calcium mercury antimonide (Ca3Hg3Sb4) (I-43d, No. 220), temperature: 300, bands: hse06, carriers: electrons, doping: 19 by derived from AMSET without the carriers' screening of phonons (r2SCAN's bands fitted to HSE06's, with spin-orbit coupling), and from the phonons' Boltzmann equation (r2SCAN) => peak figure of merit with electrons at 300 K for the calculated lattice 1.64
Te5S (C2, No. 5), temperature: 300 by derived from AMSET without the carriers' screening of phonons (r2SCAN's bands fitted to HSE06's, with spin-orbit coupling), and from the phonons' Boltzmann equation (r2SCAN+rVV10) => peak figure of merit with electrons at 300 K for the calculated lattice 0.27
HgTe6 (C2), temperature: 300 by derived from AMSET without the carriers' screening of phonons (r2SCAN's bands fitted to HSE06's, with spin-orbit coupling), and from the phonons' Boltzmann equation (r2SCAN+rVV10) => peak figure of merit with electrons at 300 K for the calculated lattice 0.76
hexaindium heptasulfide (P21/m, No. 11) by derived from AMSET without the carriers' screening of phonons (r2SCAN's bands fitted to HSE06's, with spin-orbit coupling), and from the phonons' Boltzmann equation (r2SCAN) => peak figure of merit with electrons at 300 K for the calculated lattice 0.12
hafnium zirconium nitride (Hf2ZrN4) (Cmcm, No. 63) by derived from AMSET without the carriers' screening of phonons (r2SCAN's bands fitted to HSE06's, with spin-orbit coupling), and from the phonons' Boltzmann equation (r2SCAN) => peak figure of merit with electrons at 300 K for the calculated lattice 0.02
copper scandium selenide (Cu5Sc3Se7) (P3, No. 143), temperature: 300, bands: hse06, carriers: electrons, doping: 19 by derived from AMSET without the carriers' screening of phonons (r2SCAN's bands fitted to HSE06's, with spin-orbit coupling), and from the phonons' Boltzmann equation (r2SCAN+rVV10) => peak figure of merit with electrons at 300 K for the calculated lattice 0.19
Li3Zr4Ni4In3Sn (R3m, No. 160), temperature: 300 by derived from AMSET without the carriers' screening of phonons (r2SCAN's bands fitted to HSE06's, with spin-orbit coupling), and from the phonons' Boltzmann equation (r2SCAN) => peak figure of merit with electrons at 300 K for the calculated lattice 0.17
Co4Sn3Ge3Te6 (R-3), temperature: 300 by derived from AMSET without the carriers' screening of phonons (r2SCAN's bands fitted to HSE06's, with spin-orbit coupling), and from the phonons' Boltzmann equation (r2SCAN) => peak figure of merit with electrons at 300 K for the calculated lattice 0.30
strontium zirconium nitride (SrZrN2) (R-3m, No. 166), temperature: 300 by derived from AMSET without the carriers' screening of phonons (r2SCAN's bands fitted to HSE06's, with spin-orbit coupling), and from the phonons' Boltzmann equation (r2SCAN) => peak figure of merit with electrons at 300 K for the calculated lattice 0.09
cadmium gold gallium telluride (Cd2AuGaTe4) (I-42m, No. 121), temperature: 300, bands: hse06, carriers: electrons, doping: 19 by derived from AMSET without the carriers' screening of phonons (r2SCAN's bands fitted to HSE06's, with spin-orbit coupling), and from the phonons' Boltzmann equation (r2SCAN+rVV10) => peak figure of merit with electrons at 300 K for the calculated lattice 0.18
ordered Li3HfZr2.5Ti0.5Ni4In3Pb (Cm, No. 8), temperature: 300, bands: hse06, carriers: electrons, doping: 19 by derived from AMSET without the carriers' screening of phonons (r2SCAN's bands fitted to HSE06's, with spin-orbit coupling), and from the phonons' Boltzmann equation (r2SCAN) => peak figure of merit with electrons at 300 K for the calculated lattice 0.30
MgAs2Te2Se2 (R-3m, No. 166), temperature: 300, bands: hse06, carriers: electrons, doping: 19 by derived from AMSET without the carriers' screening of phonons (r2SCAN's bands fitted to HSE06's, with spin-orbit coupling), and from the phonons' Boltzmann equation (r2SCAN+rVV10) => peak figure of merit with electrons at 300 K for the calculated lattice 0.42
strontium mercury antimonide (Sr3Hg3Sb4) (I-43d, No. 220), temperature: 300 by derived from AMSET without the carriers' screening of phonons (r2SCAN's bands fitted to HSE06's, with spin-orbit coupling), and from the phonons' Boltzmann equation (r2SCAN) => peak figure of merit with electrons at 300 K for the calculated lattice 1.39
In2Te4S (P-1, No. 2), temperature: 300 by derived from AMSET without the carriers' screening of phonons (r2SCAN's bands fitted to HSE06's, with spin-orbit coupling), and from the phonons' Boltzmann equation (r2SCAN+rVV10) => peak figure of merit with electrons at 300 K for the calculated lattice 0.11